DFT results

crystal, space group, measured, theory, theoretical fundamental gap including spin–orbit effects [eV]
orthorhombic Sn3Bi2, "Immm, No. 71", -, HSE, 0.00
SrPt3Ge2, P63/mmc, -, r²SCAN, 0.00
Y3PTe2, C2/m, -, HSE, 0.00
Ca2YTe3, Immm, -, r2SCAN+rVV10, 0.00
orthorhombic FeRuIr, "Imm2, No. 44", -, r²SCAN, 0.00
trigonal BaAg2SnSb2, "P-3m1, No. 164", -, HSE, 0.00
monoclinic Y6GeTe3S2, "C2/m, No. 12", -, HSE, 0.00
Mn4AuSiC2, P-6m2, -, r²SCAN, 0.00
orthorhombic AuGe, "Fddd, No. 70", -, r²SCAN, 0.00
CaCm2S4, I-42d, -, r²SCAN, 2.14
monoclinic Au8GeSb2, "C2/m, No. 12", -, HSE, 0.00
tetragonal La2RhAuC, "P4/mmm, No. 123", -, r²SCAN, 0.00
orthorhombic Mg3RhAu, "Cmcm, No. 63", -, r²SCAN, 0.00
Sr2Zn2SnSi, P-6m2, -, r²SCAN, 0.00
cubic NiSi64, "P-43m, No. 215", -, HSE, 0.99
rhombohedral K4CeU3S8, "R-3m, No. 166", -, r2SCAN+rVV10, 0.00
TiIr6Ga5, Immm, -, r²SCAN, 0.00
ScTa3C4, Cmmm, -, r²SCAN, 0.00
NiPt, Cmm2, "Pt0.5Ni0.5 (alloy, disordered fcc, Fm-3m): band gap = 0 eV (a metal, no gap)", r²SCAN, 0.00
triclinic NiTe4O12, "P1, No. 1", -, HSE, 1.27
monoclinic Ba6PTe2I3, "C2/m, No. 12", -, HSE, 0.00
tetragonal Zr5Si2Sb, "I4/mcm, No. 140", -, r²SCAN, 0.00
tetragonal Y2Pt3AuGe4, "P-4m2, No. 115", -, r²SCAN, 0.00
monoclinic ordered Ga0.125Al0.875N, "Cm, No. 8", -, HSE, 5.23